- amorphous In-Ga oxide (In:Ga = 2:1), O atom (bonded to 2 In and 1 Ga; 3.77 Å from the defect) at an O vacancy holding two H (charge +2; as one H on metal and a hydroxyl; the missing O was bonded to 2 In and 2 Ga; nearest metals Ga at 1.8 Å, Ga at 1.9 Å, In at 2.7 Å, In at 3.2 Å and Ga at 3.5 Å): HSE06 on r2SCAN geometries (remark: such values missed their lab check; a learned potential made the glass; includes a lasting rearrangement of the glass) oxygen-17 quadrupolar coupling C_Q 4.54 MHz
- amorphous Ga-Zn-O with Ga:Zn = 5:1, O atom (bonded to 3 Ga; 3.60 Å from the defect) at interstitial H (charge +1; as a hydroxyl; nearest metals Ga at 2.4 Å, Ga at 2.5 Å, Ga at 2.7 Å, Ga at 3.1 Å and Ga at 3.4 Å): HSE06 on r2SCAN geometries (remark: such values missed their lab check; a learned potential made the glass; includes a lasting rearrangement of the glass) oxygen-17 quadrupolar coupling C_Q 6.52 MHz
- amorphous In-Ga-O with In:Ga = 3:1, O atom (bonded to 3 In and 1 Ga; 2.70 Å from the defect) at an O vacancy holding one H (charge +1; as H on metal; the missing O was bonded to 3 In and 1 Ga; nearest metals In at 2.0 Å, In at 2.4 Å, Ga at 2.5 Å, In at 2.6 Å and In at 2.8 Å): HSE06 on r2SCAN geometries (remark: such values missed their lab check; a learned potential made the glass; includes a lasting rearrangement of the glass) oxygen-17 quadrupolar coupling C_Q -2.96 MHz
- amorphous indium gallium zinc oxide with an atomic ratio of In:Ga:Zn = 2:1:3, O atom (bonded to 2 In and 2 Zn; 3.04 Å from the defect) at an O vacancy (charge +2; the missing O was bonded to 2 In and 1 Zn; nearest metals In at 2.3 Å, In at 2.5 Å, Zn at 2.8 Å, Ga at 2.9 Å and Ga at 3.0 Å): HSE06 on r2SCAN geometries (remark: such values missed their lab check; a learned potential made the glass) oxygen-17 quadrupolar coupling C_Q 4.09 MHz
- amorphous Ga-Zn-O with Ga:Zn = 2:1, O atom (bonded to 2 Ga and 1 Zn at 1.85 to 1.88 Å) (the higher in coupling of 2 such), non-defective cell, melt-quench realization 8: r²SCAN (remark: such values missed their lab check; a learned potential made the glass) oxygen-17 quadrupolar coupling C_Q 5.47 MHz, quadrupolar asymmetry parameter ηQ 0.43
- amorphous Ga-Zn oxide (Ga:Zn = 1:2), O atom (bonded to 1 Ga and 2 Zn; 2.81 Å from the defect) at interstitial H (charge +1; as a hydroxyl; nearest metals Ga at 2.3 Å, Zn at 2.4 Å, Ga at 2.4 Å, Ga at 2.6 Å and Zn at 2.7 Å): LAK on r2SCAN geometries (remark: such values missed their lab check; a learned potential made the glass) oxygen-17 quadrupolar coupling C_Q 4.29 MHz
- amorphous Ga-Zn-O with Ga:Zn = 1:1, O atom (bonded to 1 Ga and 2 Zn; 3.97 Å from the defect) at interstitial H (charge +1; as a hydroxyl; nearest metals Zn at 2.4 Å, Zn at 2.5 Å, Zn at 2.5 Å, Ga at 3.0 Å and Zn at 3.0 Å): LAK on r2SCAN geometries (remark: such values missed their lab check; a learned potential made the glass) oxygen-17 quadrupolar coupling C_Q 4.31 MHz
- amorphous In-Ga-O with In:Ga = 1:2, O atom (bonded to 1 In and 3 Ga; 3.13 Å from the defect) at an O vacancy holding one H (charge +1; as H on metal; the missing O was bonded to 3 Ga; nearest metals Ga at 1.9 Å, Ga at 2.3 Å, Ga at 2.7 Å, Ga at 2.9 Å and Ga at 2.9 Å): r²SCAN (remark: such values missed their lab check; a learned potential made the glass; the sign means little, as η is near 1) oxygen-17 quadrupolar coupling C_Q -3.22 MHz, quadrupolar asymmetry parameter ηQ 0.93
- amorphous indium gallium zinc oxide with an atomic ratio of In:Ga:Zn = 2:1:1, O atom (bonded to 1 In and 2 Ga; 3.46 Å from the defect) at an O vacancy with one H 2.3 Å away (charge -1; as H on metal; the missing O was bonded to 1 In, 1 Ga and 1 Zn; the metals nearest to the vacant site are Ga at 1.6 Å, In at 1.8 Å, Zn at 2.6 Å, Zn at 2.9 Å and Ga at 3.4 Å): r²SCAN (remark: such values missed their lab check; a learned potential made the glass; metals trap two of the electrons, and in HSE06 such forms are almost never as stable as charge +1) oxygen-17 quadrupolar coupling C_Q 5.12 MHz, quadrupolar asymmetry parameter ηQ 0.56
- amorphous In-Zn-O with In:Zn = 1:2, O atom (bonded to 1 In and 3 Zn at 1.93 to 2.22 Å), non-defective cell, melt-quench realization 3: HSE06 on r2SCAN geometries (remark: such values missed their lab check; a learned potential made the glass) oxygen-17 quadrupolar coupling C_Q -1.77 MHz
- amorphous indium gallium zinc oxide with an atomic ratio of In:Ga:Zn = 2:3:1, O atom (bonded to 2 In and 1 Zn; 3.65 Å from the defect) at interstitial H (charge -1; as H on metal; nearest metals In at 1.9 Å, In at 2.0 Å, Ga at 2.7 Å, In at 3.1 Å and Zn at 3.2 Å): r²SCAN (remark: such values missed their lab check; a learned potential made the glass; usually not the lowest form at this charge; includes a lasting rearrangement of the glass) oxygen-17 quadrupolar coupling C_Q 3.20 MHz, quadrupolar asymmetry parameter ηQ 0.39
- amorphous indium gallium zinc oxide with an atomic ratio of In:Ga:Zn = 1:3:6, O atom (bonded to 2 Ga and 1 Zn; 3.78 Å from the defect) at an O vacancy (charge +2; the missing O was bonded to 2 Ga and 1 Zn; nearest metals Ga at 2.0 Å, Zn at 2.5 Å, Zn at 3.1 Å, Ga at 3.2 Å and Zn at 3.4 Å): LAK on r2SCAN geometries (remark: such values missed their lab check; a learned potential made the glass; includes a lasting rearrangement of the glass) oxygen-17 quadrupolar coupling C_Q 3.28 MHz
- amorphous In-Zn-O with In:Zn = 1:1, O atom (bonded to 3 In; 2.97 Å from the defect) at interstitial H (charge -1; as H on metal; nearest metals In at 1.8 Å, In at 2.7 Å, Zn at 2.9 Å, In at 2.9 Å and Zn at 3.5 Å): LAK on r2SCAN geometries (remark: such values missed their lab check; a learned potential made the glass; the structure isn't a minimum in HSE06; usually not the lowest form at this charge) oxygen-17 quadrupolar coupling C_Q 4.07 MHz
- amorphous In-Ga-Zn oxide (In:Ga:Zn = 1:2:1), O atom (bonded to 2 In and 1 Ga at 1.84 to 2.14 Å), defect-free, quenched sample 8: HSE06 on r2SCAN geometries (remark: such values missed their lab check; a learned potential made the glass) oxygen-17 quadrupolar coupling C_Q 4.76 MHz
- amorphous In-Zn-O with In:Zn = 2:1, O atom (bonded to 1 In and 3 Zn at 1.96 to 2.08 Å), non-defective cell, melt-quench realization 8: HSE06 on r2SCAN geometries (remark: such values missed their lab check; a learned potential made the glass) oxygen-17 quadrupolar coupling C_Q -1.91 MHz
- amorphous In-Zn-O with In:Zn = 5:1, O atom (bonded to 3 In; 2.70 Å from the defect) at an O vacancy holding two H (charge 0; as two H on metals; the missing O was bonded to 3 In; nearest metals In at 1.8 Å, In at 2.2 Å, In at 2.3 Å, In at 3.1 Å and In at 3.3 Å): LAK on r2SCAN geometries (remark: such values missed their lab check; a learned potential made the glass; includes a lasting rearrangement of the glass) oxygen-17 quadrupolar coupling C_Q 4.45 MHz
- amorphous In-Ga-Zn oxide (In:Ga:Zn = 1:4:1), O atom (bonded to 1 In and 2 Ga; 2.61 Å from the defect) at an O vacancy with one H 2.6 Å away (charge -1; as H on metal; the missing O was bonded to 1 In and 2 Ga; the metals nearest to the vacant site are Ga at 1.4 Å, In at 1.9 Å, Ga at 2.1 Å, Zn at 3.1 Å and Ga at 3.4 Å): HSE06 on r2SCAN geometries (remark: such values missed their lab check; a learned potential made the glass; metals trap two of the electrons, and in HSE06 such forms are almost never as stable as charge +1) oxygen-17 quadrupolar coupling C_Q 6.44 MHz
- amorphous In-Ga-Zn oxide (In:Ga:Zn = 3:2:1), O atom (bonded to 2 In and 1 Ga; 2.56 Å from the defect) at interstitial H (charge -1; as H on metal; nearest metals Ga at 1.6 Å, Zn at 1.8 Å, Ga at 2.9 Å, Ga at 3.2 Å and In at 3.4 Å): r²SCAN (remark: such values missed their lab check; a learned potential made the glass; usually not the lowest form at this charge) oxygen-17 quadrupolar coupling C_Q 5.38 MHz, quadrupolar asymmetry parameter ηQ 0.42
- amorphous indium gallium zinc oxide with an atomic ratio of In:Ga:Zn = 3:1:1, O atom (bonded to 2 In and 1 Ga at 1.81 to 2.10 Å), non-defective cell, melt-quench realization 8: HSE06 on r2SCAN geometries (remark: such values missed their lab check; a learned potential made the glass) oxygen-17 quadrupolar coupling C_Q 6.39 MHz
- InGaZnO4 (amorphous), O atom (bonded to 1 In, 1 Ga and 1 Zn; to 1 In, 1 Ga and 2 Zn without the defect; 3.39 Å from the defect) at an O vacancy (charge +2; the missing O was bonded to 4 Zn; nearest metals Zn at 2.3 Å, Zn at 2.4 Å, Zn at 2.4 Å, Zn at 3.3 Å and Zn at 3.4 Å): LAK on r2SCAN geometries (remark: such values missed their lab check; a learned potential made the glass) oxygen-17 quadrupolar coupling C_Q -2.94 MHz
- amorphous In-Ga-Zn oxide (In:Ga:Zn = 10:1:1), O atom (bonded to 3 In and 1 Zn; 3.90 Å from the defect) at an O vacancy holding two H (charge +2; as one H on metal and a hydroxyl; the missing O was bonded to 2 Ga and 1 Zn; nearest metals Ga at 1.8 Å, Zn at 1.9 Å, Ga at 2.8 Å, Ga at 3.2 Å and In at 3.5 Å): r²SCAN (remark: such values missed their lab check; a learned potential made the glass) oxygen-17 quadrupolar coupling C_Q 3.93 MHz, quadrupolar asymmetry parameter ηQ 0.56
- amorphous In-Zn-O with In:Zn = 1:3, O atom (bonded to 5 Zn at 2.00 to 2.19 Å), non-defective cell, melt-quench realization 7: HSE06 on r2SCAN geometries (remark: such values missed their lab check; a learned potential made the glass) oxygen-17 quadrupolar coupling C_Q 1.63 MHz
- amorphous In-Ga-Zn oxide (In:Ga:Zn = 5:1:6), O atom (bonded to 2 In and 2 Zn; 2.77 Å from the defect) at interstitial H (charge +1; as a hydroxyl; nearest metals Ga at 2.6 Å, In at 2.7 Å, In at 2.8 Å, In at 2.9 Å and Zn at 3.3 Å): LAK on r2SCAN geometries (remark: such values missed their lab check; a learned potential made the glass) oxygen-17 quadrupolar coupling C_Q 5.34 MHz
- amorphous In-Ga-O with In:Ga = 1:5, O atom (bonded to 3 Ga; 3.11 Å from the defect) at an O vacancy holding one H (charge -1; as H on metal; the missing O was bonded to 1 In and 2 Ga; nearest metals Ga at 1.3 Å, Ga at 2.0 Å, In at 2.2 Å, Ga at 3.5 Å and Ga at 3.6 Å): HSE06 on r2SCAN geometries (remark: such values missed their lab check; a learned potential made the glass; metals trap two of the electrons, and in HSE06 such forms are almost never as stable as charge +1) oxygen-17 quadrupolar coupling C_Q 5.58 MHz
- amorphous indium gallium zinc oxide with an atomic ratio of In:Ga:Zn = 4:1:1, O atom (bonded to 1 In and 2 Ga; 2.60 Å from the defect) at interstitial H (charge +1; as a hydroxyl; nearest metals Ga at 2.7 Å, Ga at 2.7 Å, In at 2.8 Å, In at 2.8 Å and In at 3.0 Å): r²SCAN (remark: such values missed their lab check; a learned potential made the glass) oxygen-17 quadrupolar coupling C_Q 5.76 MHz, quadrupolar asymmetry parameter ηQ 0.64
- amorphous indium gallium zinc oxide with an atomic ratio of In:Ga:Zn = 1:1:2, O atom (bonded to 1 In and 2 Zn; 3.04 Å from the defect) at an O vacancy holding two H (charge 0; as two H on metals; the missing O was bonded to 1 In, 1 Ga and 2 Zn; nearest metals In at 2.1 Å, Zn at 2.1 Å, Zn at 2.1 Å, Ga at 2.5 Å and Zn at 3.4 Å): HSE06 on r2SCAN geometries (remark: such values missed their lab check; a learned potential made the glass) oxygen-17 quadrupolar coupling C_Q 4.37 MHz
- amorphous indium gallium zinc oxide with an atomic ratio of In:Ga:Zn = 5:1:3, O atom (bonded to 1 Ga and 2 Zn; 3.61 Å from the defect) at an O vacancy holding one H (charge -1; as H on metal; the missing O was bonded to 4 In; nearest metals In at 1.7 Å, In at 1.8 Å, In at 2.2 Å, In at 2.4 Å and Zn at 3.2 Å): LAK on r2SCAN geometries (remark: such values missed their lab check; a learned potential made the glass; it may ionize in a larger cell; metals trap two of the electrons, and in HSE06 such forms are almost never as stable as charge +1) oxygen-17 quadrupolar coupling C_Q 4.93 MHz
- In2O3 (amorphous), O atom (bonded to 3 In; 1.67 Å from the defect) at interstitial H (charge -1; as a hydroxyl; nearest metals In at 2.5 Å, In at 2.6 Å, In at 2.7 Å, In at 2.8 Å and In at 2.9 Å): r²SCAN (remark: such values missed their lab check; a learned potential made the glass; it may ionize in a larger cell; metals trap two of the electrons, and in HSE06 such forms are almost never as stable as charge +1; includes a lasting rearrangement of the glass) oxygen-17 quadrupolar coupling C_Q 3.48 MHz, quadrupolar asymmetry parameter ηQ 0.63
- Ga2O3 (amorphous), O atom (bonded to 3 Ga; 2.39 Å from the defect) at an O vacancy with one H 2.5 Å away (charge -1; as H on metal; the missing O was bonded to 3 Ga; the metals nearest to the vacant site are Ga at 1.1 Å, Ga at 1.6 Å, Ga at 2.5 Å, Ga at 3.1 Å and Ga at 3.4 Å): LAK on r2SCAN geometries (remark: such values missed their lab check; a learned potential made the glass; metals trap two of the electrons) oxygen-17 quadrupolar coupling C_Q 6.32 MHz
- amorphous Ga-Zn-O with Ga:Zn = 1:5, O atom (bonded to 2 Ga and 1 Zn; 2.87 Å from the defect) at an O vacancy (charge +2; the missing O was bonded to 1 Ga and 2 Zn; nearest metals Zn at 2.2 Å, Zn at 2.3 Å, Ga at 2.7 Å, Ga at 3.1 Å and Zn at 3.3 Å): HSE06 on r2SCAN geometries (remark: such values missed their lab check; a learned potential made the glass; includes a lasting rearrangement of the glass) oxygen-17 quadrupolar coupling C_Q 5.02 MHz
- amorphous indium gallium zinc oxide with an atomic ratio of In:Ga:Zn = 4:2:3, O atom (bonded to 2 In and 1 Ga; 3.62 Å from the defect) at an O vacancy holding one H (charge -1; as H on metal; the missing O was bonded to 2 In and 2 Zn; nearest metals In at 1.7 Å, In at 2.1 Å, Zn at 2.3 Å, Zn at 2.3 Å and In at 3.2 Å): r²SCAN (remark: such values missed their lab check; a learned potential made the glass; metals trap two of the electrons, and in HSE06 such forms are almost never as stable as charge +1) oxygen-17 quadrupolar coupling C_Q -3.51 MHz, quadrupolar asymmetry parameter ηQ 0.64